DFT results

## monoclinic Na3Sc2TiTe6 in No. 12
r²SCAN+rVV10 results
E(VB) − E(VB−1) in the spin channel of the valence-band maximum: 0.17 eV